Calculated properties

At the r2SCAN+rVV10 level, a C atom (in C3H7Cl2Si; bonded to 3 H and C) of reacted Si(nPr)Cl3 (split into C3H7Cl2Si (on O) and Cl (on Si)) on dehydrated amorphous SiO₂ surface exposing strained silicon atoms and bearing 1.4 free OH groups per square nanometer (coverage 0.69 per nm²) (remark: one small patch, and a learned potential made the glass; the surface is metastable, as it has a lower form; other products may be lower) shows a bond length C-H of 1.09 Å, a bond length C-C of 1.52 Å and a height above the adsorbate-free surface's top heavy atom of 4.2 Å.

At the r2SCAN+rVV10 level, a C atom (in C2H6N; bonded to 3 H and N; one of 2 alike) of the adsorbed product of the step SiMe3* → SiMe2* + Me* (earlier: SiMe3(NMe2) dissociates at its bond to NMe2) on clean Ru(0001) (coverage 0.99 per nm²) (remark: the product may have lower forms) shows a bond length C-H of 1.10 Å, a bond length C-N of 1.46 Å and a height above the adsorbate-free surface's top heavy atom of 2.7 Å.

According to r2SCAN+rVV10, a C atom (bonded to 3 H and Si; one of 3 alike) of intact adsorbed SiMe3(NMe2) on clean β-Si₃N₄(0001) surface (coverage 0.67 per nm²) (remark: the surface is metastable, as it has a lower form; at best metastable, as a reacted form is lower) has a bond length C-H of 1.09 Å, a bond length C-Si of 1.87 Å and a height above the adsorbate-free surface's top heavy atom of 2.8 Å.

According to r2SCAN+rVV10, a C atom (bonded to H, N and C; one of 2 alike) of intact adsorbed pyridine on bare Si0.5Ge0.5(100), with buckled dimers (p(2×2)) (coverage 0.82 per nm²) (remark: one random arrangement of the alloy) has a bond length C-H of 1.08 Å, a bond length C-N of 1.35 Å, a bond length C-C of 1.38 Å and a height above the adsorbate-free surface's top heavy atom of 1.3 Å.

At the r2SCAN+rVV10 level, a C atom (bonded to H and 2 C; one of 5 alike) of intact adsorbed aniline on pristine (001) facet of C54-type TiSi₂ (coverage 0.64 per nm²) (remark: the thin slab distorts; the surface is metastable, as it has a lower form; a bond of the surface opens) shows a bond length C-H of 1.08 Å, a shortest bond length C-C of 1.39 Å, a longest bond length C-C of 1.40 Å and a height above the adsorbate-free surface's top heavy atom of 2.5 Å.

According to r2SCAN+rVV10, a C atom (bonded to H, 2 C and Ru; C-C 1.44 to 1.46 Å, C-Ru 2.12 Å; one of 2 alike) of intact adsorbed Ru(EtCp)2 on bare RuAl(110) (coverage 1.00 per nm²) (remark: partly dissociated, with a bond stretched by over 18%; at best metastable, as a reacted form is lower) has a bond length C-H of 1.09 Å and a height above the adsorbate-free surface's top heavy atom of 3.4 Å.

According to r2SCAN+rVV10, a C atom (bonded to H, N and 2 C; one of 2 alike) of intact adsorbed SiH3(NiPr2) on clean Mo(110) (coverage 0.89 per nm²) (remark: at best metastable, as a reacted form is lower) has a bond length C-H of 1.10 Å, a bond length C-N of 1.51 Å, a shortest bond length C-C of 1.52 Å, a longest bond length C-C of 1.53 Å and a height above the adsorbate-free surface's top heavy atom of 3.1 Å.

According to r2SCAN+rVV10, a C atom (bonded to 3 H and C; one of 2 alike) of intact adsorbed ZnEt2 on bare amorphous InGaZnO₄ substrate (coverage 0.86 per nm²) (remark: one small patch, and a learned potential made the glass; at best metastable, as a reacted form is lower) has a bond length C-H of 1.10 Å, a bond length C-C of 1.53 Å and a height above the adsorbate-free surface's top heavy atom of 0.0 Å.

According to r2SCAN+rVV10, a C atom (bonded to 3 H and N; C-N 1.48 Å; one of 4 alike) of gaseous tris(dimethylamido)aluminium dimer ([Al(NMe2)3]2) (isolated molecule) has a bond length C-H of 1.09 Å.

According to r2SCAN+rVV10, a C atom (bonded to 3 H and C) of gaseous ethylamine (EtNH2) (isolated molecule) has a bond length C-H of 1.09 Å and a bond length C-C of 1.52 Å.

At the r2SCAN+rVV10 level, a C atom (bonded to 3 H and C; one of 2 alike) of intact adsorbed iPrOH on bare CoSi₂(111) slab whose topmost trilayer is Si–Co–Si (coverage 0.91 per nm²) shows a bond length C-H of 1.09 Å, a bond length C-C of 1.51 Å and a height above the adsorbate-free surface's top heavy atom of 3.6 Å.

According to r2SCAN+rVV10, a surface C atom (bonded to H and 3 C; level with the surface's top heavy atom; one of 16 alike) of diamond(111), with one H on each top C atom has a bond length C-H of 1.10 Å and a bond length C-C of 1.53 Å.

At the r2SCAN+rVV10 level, a C atom (in C2H4O; bonded to 3 H and C) of reacted MeCHO (bonded to the surface, from which H2O came loose) on amorphous Al2O3 with 7.2 OH per nm² (coverage 0.90 per nm²) (remark: one small patch, and a learned potential made the glass; the surface is metastable, as it has a lower form; other products may be lower) shows a bond length C-H of 1.09 Å, a bond length C-C of 1.51 Å and a height above the adsorbate-free surface's top heavy atom of -0.1 Å.

At the r2SCAN+rVV10 level, a C atom (bonded to 2 H and 2 C) of intact adsorbed Si(nPr)(OMe)3 on bare Cu(111) (coverage 0.67 per nm²) shows a bond length C-H of 1.10 Å, a shortest bond length C-C of 1.52 Å, a longest bond length C-C of 1.54 Å and a height above the adsorbate-free surface's top heavy atom of 3.4 Å.

At the r2SCAN+rVV10 level, a C atom (bonded to H, O and 2 C) of intact adsorbed iPrOH on hydroxylated monoclinic ZrO₂(1̄11) surface (4.5 bridging OH/nm²) (coverage 0.75 per nm²) (remark: a bond of the surface opens) shows a bond length C-H of 1.10 Å, a bond length C-O of 1.44 Å, a bond length C-C of 1.52 Å and a height above the adsorbate-free surface's top heavy atom of 1.3 Å.

At the r2SCAN+rVV10 level, a C atom (bonded to H, N and 2 C; one of 2 alike) of intact adsorbed SiH3(NiPr2) on clean MgO(100) (coverage 0.71 per nm²) shows a bond length C-H of 1.09 Å, a bond length C-N of 1.48 Å, a bond length C-C of 1.53 Å and a height above the adsorbate-free surface's top heavy atom of 3.2 Å.